Simulation summary

We ran PBE0 on Al₃InSb₂As₂ (space group P-4m2) and found that its calculated lowest direct band-gap energy E_dir is 2.260 eV. We ran DFT (PBE) on TiPbO₃ (space group P4mm) (at 4 GPa) (remark: doubtful) and found that its average electron effective mass is 0.79 m0. We ran DFT (PBE) on VTi₂CN₂ (space group P3m1) and found that its density of states N(E) averaged over approximately EF ± 0.2 eV is 0.460 states/eV per atom. We ran DFT (PBEsol) on rock-salt SrSe (space group Fm-3m) (-3% biaxial strain in the (001) plane) and found that its lowest zone-center optical phonon frequency (negative if imaginary) is 120.3 cm⁻¹, its lattice thermal conductivity (κxx + κyy + κzz)/3 at 300 K is 19.39 W/m-K, its lattice thermal conductivity perpendicular to the c axis at 300 K is 22.48 W/m-K, its c-axis κ_lat at 300 K is 13.20 W/m-K and its mean phonon thermal conductivity κph at 300 K, excluding phonon-isotope scattering is 20.59 W/m-K.